Computed values

MgMo$_9$Zn$_7$Al$_{18}$Ge (P1) by OFR2 => energy of formation -0.25 eV/atom